Computed values

When the NaHf2RuAu2 (001) surface (#123) is calculated with r2SCAN, the surface energy is 0.63 J m⁻².
We ran PBE on the (10-12) surface of ThNi2 (P6/mmm) (no spin) and found that its surface energy is 1.44 J m⁻².